{"formula": "indium gallium oxide (amorphous, 3 In per 1 Ga)", "case": "In atom (bonded to 5 O at 2.07 to 2.25 Å), quenched sample no. 7, free of defects", "xc": "LAK on r²SCAN geometries", "remark": "such values missed their lab check, which had only other elements; a learned potential made the glass; the sign means little, as η is near 1", "¹¹⁵In quadrupolar coupling constant C_Q [MHz]": 193}
{"formula": "reaction AlH3(N(CH3)3)* → AlH3* + N(CH3)3* on Al-terminated θ-CuAl2(001) precovered with 3.3 (Cp) per nm²", "case": "1.83 nm² of surface per periodic cell", "xc": "harmonic transition-state theory on RPBE//rev-vdW-DF2", "remark": "the barrier may be far too high, as the path may not begin at the reactant's lowest pose; the saddle has no imaginary mode on a rigid slab; the surface itself rearranges; the layer rearranges into a higher form than its reference, and a lower one may exist; the search may have missed a lower arrangement of the layer; any barrier to entering the layer is left out; may be too fast, as any rise to the separated fragments isn't counted", "common logarithm of the reaction probability per surface collision from the gas phase at 300 °C, layer blocking not included": -19.8}
{"formula": "Al2O3/In0.5Ga0.5As(110) stack", "case": "As atom (bonded to 1 Si at 2.34 Å, 1 Ga at 2.54 Å and 1 In at 2.73 Å; bonded to the added Si; 0.6 Å into the In0.5Ga0.5As from the interface) at a Ga dangling bond (backed by three As) with Si in place of the Ga (charge +2; 1.4 Å into the In0.5Ga0.5As from the interface) in a stack", "xc": "r²SCAN ΔSCF on HSE06 geometries", "remark": "atoms' shifts narrowly missed their lab check; one small model of the interface; the alloy is an ordered stand-in", "As 3d binding energy shift referenced to the average in the interior of defect-free In0.5Ga0.5As [eV]": 0.73}
{"formula": "reaction SiOCH(CH3)2* → CH3CH(CH3)O* + Si* on Si/Ti-terminated C54-TiSi2(131) (axes a < b < c)", "xc": "RPBE//rev-vdW-DF2", "remark": "not checked against measurements", "energy change of the surface reaction, each species adsorbed on its own [eV]": -0.62}